{"formula": "orthorhombic Yb₂AgAuIn₄", "sg": "Amm2, orthorhombic", "case": "-1.5% axial strain in the [010] direction", "xc": "r²SCAN", "longest distance from Ag to its first shell of neighbours [Å]": 3.236, "mean transverse strain [%]": 0.600}